Task: estimate the PBE result for LaBi2FeO6 (R3) (remark: doubtful).
Answer: reciprocal of the direction-averaged inverse hole effective mass 1.992 m_0

Q: What does LDA give for ZnSnO2 (P4mm)?
A: The reciprocal of the direction-averaged inverse hole effective mass is 1.253 m_0.

Q: What does PBE+D3(BJ) give for LiAsF4 (C2/m) (remark: doubtful)?
A: The reciprocal of the direction-averaged inverse hole effective mass is 4.228 m_0.

Task: estimate the PBEsol result for lithium strontium orthosilicate (Li2SrSiO4) (P3_121) (+2.25% shear, axes [11-20] and [1-100]) (remark: doubtful).
Answer: reciprocal of the direction-averaged inverse hole effective mass 3.195 m_0

Q: What does PBEsol give for KCu3O2 (R-3m)?
A: The reciprocal of the direction-averaged inverse hole effective mass is 3.236 m_0.

Q: What does GFN1-xTB (tight binding) give for PbSi5C6 (P3m1)?
A: The reciprocal of the direction-averaged inverse hole effective mass is 1.513 m_0, the G_VRH is 117.2 GPa, the E_VRH is 289.9 GPa, the single-crystal elastic constant C11 is 357.4 GPa and the single-crystal elastic constant C12 is 113.9 GPa.

Q: What does rSCAN give for Ge2SbBiTe5 (P3m1)?
A: The reciprocal of the direction-averaged inverse hole effective mass is 0.054 m_0.

Q: What does r2SCAN give for SnGeO4 (I41md) (-1.5% biaxial strain in the (001) plane)?
A: The reciprocal of the direction-averaged inverse hole effective mass is 1.372 m_0.

Q: What does r2SCAN+D3(BJ)-ATM+SOC give for Li2ZrTeO6 (R3) (-1.6% biaxial strain in the (0001) plane)?
A: The reciprocal of the direction-averaged inverse hole effective mass is 2.821 m_0, the strain energy is 4.102 meV/atom and the mean in-plane normal stress in the tension-positive convention is -3.955 GPa.

Q: What does mBJ give for GeSi2 (Cm)?
A: The reciprocal of the direction-averaged inverse hole effective mass is 0.236 m_0.

Q: What does PBE give for Y4AsO4Cl (C2/m) (remark: doubtful)?
A: The reciprocal of the direction-averaged inverse hole effective mass is 0.301 m_0.

Task: estimate the PBEsol result for In2Ga3P5 (C2).
Answer: reciprocal of the direction-averaged inverse hole effective mass 0.154 m_0

Task: estimate the LDA result for CdZn3Te4 (P3m1) (under biaxial strain of -2.4% in the (0001) plane).
Answer: reciprocal of the direction-averaged inverse hole effective mass 0.218 m_0

Task: estimate the PBE result for Pb2SnTiO6 (P4/mmm) (remark: doubtful).
Answer: reciprocal of the direction-averaged inverse hole effective mass 0.526 m_0

Task: estimate the PBEsol result for MgCd3Zn2S6 (P3m1).
Answer: reciprocal of the direction-averaged inverse hole effective mass 0.400 m_0

Q: What does PBEsol give for Zn3S2Se (I-4m2) (under biaxial strain of -1% in the (001) plane)?
A: The reciprocal of the direction-averaged inverse hole effective mass is 0.312 m_0, the strain energy is 1.376 meV/atom and the mean in-plane normal stress in the tension-positive convention is -0.895 GPa.

Q: What does r2SCAN give for titanium(IV) oxide (anatase) (biaxially strained by +2.4% in the (001) plane, cell otherwise fixed)?
A: The reciprocal of the direction-averaged inverse hole effective mass is 1.504 m_0.
Measurements on unstrained TiO2 (anatase, I41/amd) find a hole mass of 0.8 m_e (298 K).

Task: estimate the rev-vdW-DF2 result for Sn5Ge3O8 (Cm).
Answer: reciprocal of the direction-averaged inverse hole effective mass 1.679 m_0

Task: estimate the LDA result for CdSnSi2O6 (C2/c).
Answer: reciprocal of the direction-averaged inverse hole effective mass 1.309 m_0

Task: estimate the PBEsol result for GaAlO3 (P21) (-0.75% uniaxial strain along [100]) (remark: doubtful).
Answer: reciprocal of the direction-averaged inverse hole effective mass 3.889 m_0

Q: What does PBE give for MgZnO2 (R-3m) (under biaxial strain of +2% in the (0001) plane) (remark: doubtful)?
A: The reciprocal of the direction-averaged inverse hole effective mass is 1.504 m_0.

Q: What does GLLB-SC give for ditantalum pentoxide (Ta2O5) (Cmmm) (remark: doubtful)?
A: The reciprocal of the direction-averaged inverse hole effective mass is 2.396 m_0.

Task: estimate the TPSS result for Cd6SeSTe4 (P3).
Answer: reciprocal of the direction-averaged inverse hole effective mass 0.215 m_0

Task: estimate the PBE+D3(BJ) result for PbHg2I6 (R3m).
Answer: reciprocal of the direction-averaged inverse hole effective mass 0.868 m_0

Q: What does PBEsol give for CdInAlO4 (R3m) (under biaxial strain of +0.8% in the (11-20) plane) (remark: doubtful)?
A: The reciprocal of the direction-averaged inverse hole effective mass is 2.530 m_0.

Q: What does LDA give for Sc3YB2N6 (Cm)?
A: The reciprocal of the direction-averaged inverse hole effective mass is 1.483 m_0.

Task: estimate the PBEsol result for LaSc2LuO6 (R3) (remark: doubtful).
Answer: reciprocal of the direction-averaged inverse hole effective mass 2.265 m_0

Q: What does r2SCAN give for ZnSnO3 (R3c)?
A: The reciprocal of the direction-averaged inverse hole effective mass is 2.251 m_0.

Task: estimate the r2SCAN result for a sheet of CdTeMoO6.
Answer: reciprocal of the direction-averaged inverse hole effective mass 3.622 m_0

Task: estimate the mBJ result for Mg2Zn4SSe5 (P3m1).
Answer: reciprocal of the direction-averaged inverse hole effective mass 0.645 m_0

Task: estimate the r2SCAN result for BaSrHfSnO6 (Pmmm) (remark: doubtful).
Answer: reciprocal of the direction-averaged inverse hole effective mass 1.197 m_0

Q: What does PBEsol give for Ga2Al3P2As3 (R3m)?
A: The reciprocal of the direction-averaged inverse hole effective mass is 0.226 m_0.